Calculated properties

Crystal & Space group & Functional & Result \\
\hline
TmCrGe & Cmcm & DFT (r2SCAN) & volume 19 Å³/atom \\
Mo$_7$Si$_3$ & P4$_2$/mmc, #131 & DFT (r2SCAN) & volume 14 Å³/atom \\
(010) aluminum oxide bromide surface & Pca2$_1$, #29 & r²SCAN+rVV10 & ionization potential 7.2 eV \\
V$_2$MoO$_5$ & C2/c, #15 & r²SCAN+U & volume 11 Å³/atom \\
B20 RuGe & P213 & DFT (r2SCAN) & formation energy -0.3 eV/atom \\
Hf$_8$Ta$_4$C$_7$N$_4$ & P3m1, #156 & DFT (r2SCAN) & bulk modulus 269 GPa \\
AuVCl6 & P-1 & r²SCAN+U+rVV10 & calculated least direct gap 0.71 eV \\
FeInO$_3$ & C2/m, #12 & hybrid DFT (HSE06) & calculated least direct gap 3.98 eV \\
(10-12) Hf$_2$VRu$_3$ surface & P-3m1, #164 & DFT (r2SCAN) & work function 4.3 eV \\
AlSn2Bi & R3m & r²SCAN+rVV10 & magnetic moment 0.0 μB/atom \\
Zn$_3$GaN$_3$ & Pmn2$_1$, #31 & DFT (r2SCAN) & density 6.33 g/cm³; cohesive energy 3.25 eV/atom \\
Sr$_2$ZnCoO$_4$ & Pmc2$_1$, #26 & r²SCAN+U & largest atomic moment 2.45 μB; magnetisation 0.00 T; lead of parallel spins over the best other order -63 meV per magnetic atom \\